Formula & Symmetry & Functional & Result \\
\hline
intermetallic SrHfBi2 & R-3m, rhombohedral & r2SCAN+rVV10 & average partial charge on strontium by Bader partitioning 1.36 e; average partial charge on hafnium by Bader partitioning 1.57 e; average partial charge on bismuth by Bader partitioning -1.47 e \\
intermetallic TiV2Rh9 & P4/mmm, tetragonal & r2SCAN & average partial charge on titanium by Bader partitioning 1.56 e; average partial charge on vanadium by Bader partitioning 1.30 e; average partial charge on rhodium by Bader partitioning -0.46 e \\
C13H10N4 & Cc, monoclinic & r2SCAN+rVV10 & average partial charge on carbon by Bader partitioning 0.24 e; average partial charge on hydrogen by Bader partitioning 0.08 e; average partial charge on nitrogen by Bader partitioning -0.99 e \\
Sr3RuC4 & C2/m & r2SCAN & average partial charge on strontium by Bader partitioning 1.42 e; average partial charge on ruthenium by Bader partitioning -0.64 e; average partial charge on carbon by Bader partitioning -0.90 e \\
intermetallic VIr & Cmcm, orthorhombic & r2SCAN & average partial charge on vanadium by Bader partitioning 1.18 e; average partial charge on iridium by Bader partitioning -1.18 e \\
Ge1 Li1 Na1 Se3 & Cmcm, orthorhombic & r2SCAN+rVV10 & average partial charge on sodium by Bader partitioning 0.87 e; average partial charge on lithium by Bader partitioning 0.90 e; average partial charge on germanium by Bader partitioning 0.96 e; average partial charge on selenium by Bader partitioning -0.91 e \\
intermetallic CrNi4Pt7 & P-1, triclinic & r2SCAN & average partial charge on chromium by Bader partitioning 1.15 e; average partial charge on nickel by Bader partitioning 0.41 e; average partial charge on platinum by Bader partitioning -0.40 e \\
Hf2ZnSi & P21/m & r2SCAN & average partial charge on hafnium by Bader partitioning 1.41 e; average partial charge on zinc by Bader partitioning -1.19 e; average partial charge on silicon by Bader partitioning -1.62 e \\
intermetallic Cr2Al3 & P4132, cubic & r2SCAN & average partial charge on chromium by Bader partitioning -0.39 e; average partial charge on aluminum by Bader partitioning 0.26 e \\
strontium palladium copper antimonide Sr2PdCu4Sb3 & P-4m2, tetragonal & r2SCAN & average partial charge on strontium by Bader partitioning 1.41 e; average partial charge on palladium by Bader partitioning -0.56 e; average partial charge on copper by Bader partitioning -0.11 e; average partial charge on antimony by Bader partitioning -0.61 e \\
intermetallic NbW & Fd-3m, cubic & r2SCAN & average partial charge on niobium by Bader partitioning 0.56 e; average partial charge on tungsten by Bader partitioning -0.56 e \\
Zr3InN & Pmmm & r2SCAN & average partial charge on zirconium by Bader partitioning 1.07 e; average partial charge on indium by Bader partitioning -1.20 e; average partial charge on nitrogen by Bader partitioning -2.02 e \\